First-principles data

We ran r²SCAN+rVV10 on NH$_{4}$InCl$_{3}$ (P1) and found that its average QTAIM atomic volume of N is 15.7 Å³, its average QTAIM atomic volume of H is 3.0 Å³, its average QTAIM atomic volume of In is 22.8 Å³ and its average QTAIM atomic volume of Cl is 32.1 Å³. We ran r²SCAN on GdAgSi (P-62m) and found that its average QTAIM atomic volume of Gd is 17.9 Å³, its average QTAIM atomic volume of Ag is 20.7 Å³ and its average QTAIM atomic volume of Si is 22.7 Å³. We ran r²SCAN on Hf$_{3}$V$_{8}$Mo (P3m1) and found that its average QTAIM atomic volume of Hf is 15.6 Å³, its average QTAIM atomic volume of V is 14.9 Å³ and its average QTAIM atomic volume of Mo is 21.0 Å³. When Ca$_{3}$YSe$_{4}$ (Cmmm) is calculated with r²SCAN+rVV10, the average QTAIM atomic volume of Ca is 13.7 Å³, the average QTAIM atomic volume of Y is 16.1 Å³ and the average QTAIM atomic volume of Se is 35.7 Å³. When Ta$_{3}$NbPt (P2$_{1}$/m) is calculated with r²SCAN, the average QTAIM atomic volume of Ta is 16.5 Å³, the average QTAIM atomic volume of Nb is 16.3 Å³ and the average QTAIM atomic volume of Pt is 21.1 Å³. We ran r²SCAN on Ta2NiB2 (P4/mbm) and found that its average QTAIM atomic volume of Ta is 12.2 Å³, its average QTAIM atomic volume of Ni is 11.7 Å³ and its average QTAIM atomic volume of B is 9.8 Å³. We ran r²SCAN on Ba2ZnIn3Al4 (P-4m2) and found that its average QTAIM atomic volume of Ba is 27.8 Å³, its average QTAIM atomic volume of Zn is 23.6 Å³, its average QTAIM atomic volume of In is 32.3 Å³ and its average QTAIM atomic volume of Al is 20.0 Å³. When V$_{9}$GaGeSi (Pmm2) is calculated with r²SCAN, the average QTAIM atomic volume of V is 11.7 Å³, the average QTAIM atomic volume of Ga is 16.9 Å³, the average QTAIM atomic volume of Ge is 18.2 Å³ and the average QTAIM atomic volume of Si is 17.6 Å³. We ran r²SCAN on Cu3Au-type VPt$_{3}$ and found that its average QTAIM atomic volume of V is 9.2 Å³ and its average QTAIM atomic volume of Pt is 16.7 Å³. When Sc$_{2}$Mg$_{3}$Co$_{2}$ (Cmmm) is calculated with r²SCAN, the average QTAIM atomic volume of Sc is 12.4 Å³, the average QTAIM atomic volume of Mg is 20.9 Å³ and the average QTAIM atomic volume of Co is 24.1 Å³. When LaBTeO$_{5}$ (Pbca) is calculated with r²SCAN, the average QTAIM atomic volume of La is 17.8 Å³, the average QTAIM atomic volume of B is 1.6 Å³, the average QTAIM atomic volume of Te is 18.0 Å³ and the average QTAIM atomic volume of O is 14.5 Å³. We ran r²SCAN on ZrZnAl (P63/mmc) and found that its average QTAIM atomic volume of Zr is 16.1 Å³, its average QTAIM atomic volume of Zn is 21.4 Å³ and its average QTAIM atomic volume of Al is 14.7 Å³. We ran r²SCAN+rVV10 on Ti$_{3}$VSe$_{8}$ (R$\bar{3}$m) and found that its average QTAIM atomic volume of Ti is 9.4 Å³, its average QTAIM atomic volume of V is 9.9 Å³ and its average QTAIM atomic volume of Se is 28.6 Å³. We ran r²SCAN+U on VSe2O6 (P4cc) and found that its average QTAIM atomic volume of V is 7.3 Å³, its average QTAIM atomic volume of Se is 14.8 Å³ and its average QTAIM atomic volume of O is 14.6 Å³. When ordered Mo$_{3}$Ga$_{0.5}$Al$_{0.5}$ (Pm$\bar{3}$) is calculated with r²SCAN, the average QTAIM atomic volume of Mo is 16.4 Å³, the average QTAIM atomic volume of Ga is 13.7 Å³ and the average QTAIM atomic volume of Al is 8.5 Å³. When CsLiReBr6 (P-31c) is calculated with r²SCAN+rVV10, the average QTAIM atomic volume of Cs is 39.3 Å³, the average QTAIM atomic volume of Li is 3.7 Å³, the average QTAIM atomic volume of Re is 15.0 Å³ and the average QTAIM atomic volume of Br is 37.2 Å³.